Calculated properties

Formula	System	Functional	Remark	Ground-state IAO charge of N [e]
interface model of orthorhombic Hf0.5Zr0.5O2(100) on a-SiO2	added N atom (bonded to 1 O at 1.21 Å and 1 Hf at 2.16 Å with an angle of 162°; 0.1 Å into the orthorhombic Hf0.5Zr0.5O2 from the interface) at an O vacancy with added N (charge +3; spin moment 2 μB; 0.1 Å into the orthorhombic Hf0.5Zr0.5O2 from the interface) in a stack	HSE06 hybrid DFT	one small model of the interface; the alloy is an ordered stand-in; includes a wider rearrangement of the stack; atoms move off their sites	-0.17
nitrided 4H-SiC(11-20)/SiO2 stack	N atom (bonded to 1 C at 1.56 Å and 2 Si at 1.77 to 1.80 Å; bonded to the added C; 1.1 Å into the 4H-SiC from the interface) at C on Si's site (charge 0; 2.3 Å into the 4H-SiC from the interface) in a stack	HSE06 hybrid DFT	one small model of the interface	-0.83